Simulation summary

Task: estimate the r2SCAN result for high-pressure Ama2 lithium tetrahydridoborate.
Answer: field gradient Vzz (Li) -0.027 ×10²¹ V/m², field gradient's asymmetry (Li) 0.05, quadrupole coupling size (Li) 0.026 MHz, highest NQR line (Li) 0.013 MHz, field gradient Vzz (B) 0.20 ×10²¹ V/m² and field gradient's asymmetry (B) 0.94

Q: What does r2SCAN give for La2Zn3Sn3 in Pmmm?
A: The permittivity at 633 nm (ε1) is -13 and the permittivity at 633 nm (ε2) is 22.

Task: estimate the r2SCAN result for cubic Fr₂RbAsF₆ in Fm-3m.
Answer: field gradient Vzz (Fr) 0.00 ×10²¹ V/m², field gradient Vzz (Rb) 0.00 ×10²¹ V/m², field gradient Vzz (As) 0.00 ×10²¹ V/m², field gradient Vzz (F) 6.85 ×10²¹ V/m² and field gradient's asymmetry (F) 0.00

Q: What does r2SCAN give for Ba5Ga5Sb in P-6m2?
A: The field gradient Vzz (Sb) is -1.50 ×10²¹ V/m², the field gradient's asymmetry (Sb) is 0.00, the quadrupole coupling size (Sb) is 19.7 MHz and the highest NQR line (Sb) is 5.92 MHz.

Task: estimate the r²SCAN+U result for orthorhombic CrTa₂O₅N in Pmn2₁.
Answer: energy above hull 41 meV/atom, density 8.35 g/cm³ and formation energy with spin-orbit coupling -2.615 eV/atom

Task: estimate the r2SCAN result for monoclinic Mg₈Pd₂Pt in C2/m.
Answer: states at Fermi level with spin-orbit coupling 0.32 per eV per atom

Q: What does r²SCAN+rVV10 give for triclinic C₁₂H₁₀O₂ in P-1?
A: The elastic constant (C45) is 1.9 GPa, the elastic constant (C46) is 1.9 GPa and the elastic constant (C56) is 0.2 GPa.

Q: What does r2SCAN give for tetragonal Sc₂Au₆Zn in P4₂/mnm?
A: The wavelength (dip in reflectance) is 410 nm and the reflectance (dip in reflectance) is 38 %.

Q: What does r2SCAN give for La3Rh2Zn2Si4 in Immm?
A: The elastic constant (C11) is 200 GPa, the elastic constant (C12) is 68.1 GPa, the elastic constant (C13) is 60.4 GPa, the elastic constant (C22) is 162 GPa, the elastic constant (C23) is 76.9 GPa and the elastic constant (C33) is 168 GPa.

Q: What does r²SCAN+rVV10 give for triclinic RbGeNbS₅ in P-1?
A: The nearest neighbours (Ge–S) is 2.19 Å, the nearest neighbours (Nb–S) is 2.28 Å and the nearest neighbours (Rb–S) is 3.39 Å.

Q: What does r²SCAN + SOC give for monoclinic CsNbS₄ in C2/c?
A: The valence spin splitting is 0.00 meV, the valence spin splitting coefficient α is 0.00 eV Å, the conduction spin splitting is 0.00 meV and the conduction spin splitting coefficient α is 0.00 eV Å.

Task: estimate the r2SCAN result for orthorhombic Sc₂AuAs in Cmcm.
Answer: states at Fermi level with spin-orbit coupling 0.40 per eV per atom

Q: What does r2SCAN give for Pd3Al2 in P63/mmc?
A: The calculated band gap is 0.00 eV.

Task: estimate the r²SCAN+rVV10 result for monoclinic lithium bitartrate (C₄H₅LiO₆) in P2₁.
Answer: gap slope with pressure -23.2 meV/GPa, calculated gap slope with log volume 0.61 eV, calculated least direct gap slope with log volume 0.52 eV and hydrostatic bulk modulus 26.1 GPa

Task: estimate the r²SCAN+U result for rhombohedral Mg₂Mn₃O₈ in R3m.
Answer: net magnetic moment 0.69 μB per atom

Q: What does r2SCAN give for EuSnF7 in P21?
A: The electron density of states mass is 16 m_e, the effective density of conduction states at 300 K is 1.7e+21 per cm³, the distance to the next conduction band of its spin is 0.00 eV, the distance to the conduction bottom of the other spin is 3.74 eV, the hole density of states mass is 17 m_e and the effective density of valence states at 300 K is 1.8e+21 per cm³.

Task: estimate the r2SCAN result for monoclinic Ta₃WMo in C2/m.
Answer: mean Bader basin volume (Ta) 15.9 Å³, mean Bader basin volume (W) 19.4 Å³ and mean Bader basin volume (Mo) 17.7 Å³

Q: What does r2SCAN give for orthorhombic Y₂RhB₁₀ in Pbam?
A: The field gradient Vzz (Y) is 2.66 ×10²¹ V/m², the field gradient's asymmetry (Y) is 0.17, the field gradient Vzz (Rh) is -1.08 ×10²¹ V/m² and the field gradient's asymmetry (Rh) is 0.75.

Q: What does r2SCAN give for orthorhombic ZrMo₂B₄ in Immm?
A: The plasma frequency is 5.52 eV, the rms Fermi velocity is 5.98 ×10⁵ m/s, the resistivity times mean free path is 10.3 ×10⁻¹⁶ Ω m², the lowest plasma frequency is 5.26 eV, the highest plasma frequency is 5.67 eV and the resistivity times mean free path along best axis is 9.94 ×10⁻¹⁶ Ω m².

Q: What does r2SCAN give for orthorhombic La₂PtAg₃ in Pmm2?
A: The resistivity times mean free path along worst axis is 18.9 ×10⁻¹⁶ Ω m².

Task: estimate the r²SCAN+rVV10 result for tetragonal KNaCdSnS₄ in I-4.
Answer: hole mass (in the ab plane) 2.3 m_e and hole mass (along c) 0.70 m_e

Task: estimate the r2SCAN result for cubic MgZrIrPt in F-43m.
Answer: interband ε2 (3 eV) 13 and interband ε2 (5 eV) 12

Task: estimate the r²SCAN+U result for monoclinic Nd₂MgFeO₆ in P2₁/c (remark: 4f levels left out).
Answer: calculated band gap 0.83 eV

Q: What does r2SCAN give for orthorhombic Y₂Au in Pnma?
A: The elastic constant (C44) is 35.1 GPa, the elastic constant (C55) is 11.5 GPa and the elastic constant (C66) is 34.4 GPa.